DFT results

Within PBEsol, the (11-20) surface of KLiTlSb in R3m (4.7 Å film) is found to have an ionization potential of 3.80 eV.
Within PET-OMat-S (machine-learned potential), Hf6CrPb2 in P-62m is found to have a formation energy of -0.07 eV per atom.
A Cd dopant on an Al site in In3AlPAs3 in Pm (1 in every 4 substituted) was studied in r2SCAN, where its substitution energy equals 1.36 eV.
Sr6TiMnSn2O14 in Amm2 was studied in PBEsol (remark: doubtful), where its hole mass (harmonic mean over directions) equals 3.105 m_e.